Computed values

- cubic BN (F-43m) doped with Sn on 1.56% of the B sites (1.3×10²¹ cm⁻³), periodic array of neutral dopants, at the undoped r2SCAN lattice, no spin-orbit coupling: TASK on r²SCAN geometries (remark: not checked against measurements) Fermi energy measured from the bottom of the conduction band in the dopant-free host with as many added electrons and a uniform neutralizing background 0.510 eV
- InN (P63mc) with Ge on 6.25% of the In sites (2.0×10²¹ cm⁻³), periodic array of neutral dopants, at the undoped r2SCAN lattice, no spin-orbit coupling: TASK on r²SCAN geometries (remark: not checked against measurements) Fermi energy measured from the bottom of the conduction band in the dopant-free host with as many added electrons and a uniform neutralizing background 2.095 eV